[r²SCAN] chromium(II) sulfide [R3m, No. 160]: crystallographic density D_x = 4.13 g/cc, cohesion energy = 4.06 eV per atom, density of states at the Fermi level = 0.279 per eV per atom [experiment: CrS (phase not stated): density = 4.1 g/cm³, cohesive energy = 824 kJ/mol (heats of formation)]
[r²SCAN] LiHfRhSn [F-43m, No. 216]: crystallographic density D_x = 10.28 g/cc, formation energy ΔE_cp relative to the most competing phases = -82 meV atom⁻¹, cohesion energy = 4.93 eV per atom
[r2SCAN+U] MnOsO4 [P2/c, No. 13]: crystallographic density D_x = 7.76 g/cc, density of states at the Fermi level = 0.068 per eV per atom
[r2SCAN+rVV10] potassium difluorophosphate [Pnma, No. 62]: crystallographic density D_x = 2.64 g/cc, formation energy ΔE_cp relative to the most competing phases = 9 meV atom⁻¹, cohesion energy = 4.73 eV per atom